gaseous MoCl5(NHtBu) (name: (tert-butylamido)pentachloromolybdenum) was studied in r2SCAN-D4//ωB97X-D3(BJ) (remark: not checked against measurements), where its vertical detachment energy (VDE) of the anion as a loosely bound fragment complex equals 3.70 eV.

Within B2GP-PLYP-D3(BJ)//ωB97X-D3(BJ), gaseous La(iPr-fmd) (name: (N,N'-diisopropylformamidinato)lanthanum) (remark: not checked against measurements; spin-contaminated) is found to have an anion VDE of 0.26 eV.